Computed values

Pd<sub>4</sub>Se in P-42<sub>1</sub>c by r2SCAN => transition temperature T<sub>c</sub> calculated with μ* set to 0.10 0.00 K, transition temperature T<sub>c</sub> calculated with μ* set to 0.16 0.00 K
trigonal Te in P3121 by r2SCAN => hole Fröhlich mass 0.14 m₀, Fröhlich effective mass for electrons 0.063 m₀